rigid-ion Morse (force field) gives SrCa3O4 (Pm-3m) an aggregate compressional wave velocity VP of 6.805 km s⁻¹, a polycrystalline transverse sound velocity of 3.833 km s⁻¹ and an elastic Debye temperature θD of 521.0 K.
HSE06+D3(BJ) predicts that ordered GaSe0.75S0.25 (P63mc) (uniaxially strained by +2.4% along [1-100]) has a theoretical minimum direct energy gap of 1.744 eV.
revTPSS gives Mg4AlGaO7 (P63/mmc) a theoretical minimum direct energy gap of 3.169 eV.
r²SCAN predicts that Ti3IrNi3Si5 (R3m) ((0001) in-plane biaxial strain of +2%, no out-of-plane cell relaxation) has an average DOS within approximately ±0.4 eV of the Fermi level of 0.433 states/eV per atom, a strain energy per atom of 12.31 meV/atom and a direction-averaged in-plane stress σip (positive for tension) of 6.762 GPa.
GGA-PBEsol predicts that RuO2 (C2/m) has a bulk modulus B of 188 GPa. Experimentally, RuO2 (rutile, P42/mnm) has a bulk modulus of 270 GPa (K' assumed 4).
r²SCAN predicts that CaV2O6 (C2/m) (+2.4% isotropic strain within the (001) plane) has an average volume per atom of 14.6 Å³/atom.
r2SCAN+SOC gives MnS (I-4m2) an electron effective mass of 1.70 mₑ.
MGGAC gives Mg2SiO4 (P-3m1) (-2.25% uniaxial strain along [1-100]) an optical transition energy (median) of 13.93 eV.